First-principles data

* Nb3WMo2 in Imma, (001) surface, 13.6 Å film: PET-OMAD-S (machine-learned potential) surface energy 2.79 J/m2